Computed values

## CoPd (P-3m1, trigonal), -2% biaxial strain in the (0001) plane
PBE results
remark: not the ground state
largest local magnetic moment (spin contribution): 1.843 Bohr magnetons
energy relative to the unstrained structure: 11.99 meV atom⁻¹
mean biaxial stress (tension positive): -7.430 GPa
experiment: unstrained CoPd (phase not stated): ordered moment 1.97 μB (for Co, neutron diffraction)